{"formula": "Al–I bond cleavage in adsorbed AlI on Mo(110), leaving Al* and I*", "xc": "optB88-vdW//rev-vdW-DF2", "remark": "this method puts whole depositions too far uphill", "ΔE of reaction with adsorbates at infinite separation [eV]": -0.49}
{"formula": "CHCHCCO* → CHCHC* + CO* on Ru(10-15)", "xc": "r²SCAN+rVV10//rev-vdW-DF2", "remark": "not checked against measurements", "ΔE of reaction with adsorbates at infinite separation [eV]": -1.10}